DFT results

| Compound | Symmetry | Method | Permittivity at 633 nm (ε1) | Permittivity at 633 nm (ε2) |
|---|---|---|---|---|
| Sr4Cu3Ag | Pmm2 | DFT-r2SCAN | -9.3 | 11 |